[r2SCAN] olivine-type Mn2SiS4 (space group Pnma): electron mass (along b) = 0.69 m_e, electron mass (along a) = 1.3 m_e, electron mass (along c) = 2.0 m_e